Within PBE+D3(BJ), a 2D slab of bismuth(III) telluride [R-3m, #166] (3 layers) is found to have a direction-averaged hole mass m_h (harmonic mean) of 0.655 m0.